Calculated properties

Calculations on hexagonal NiMg₂ with r²SCAN yield a ρλ figure of merit along the worst transport axis of 17.9 ×10⁻¹⁶ Ω m².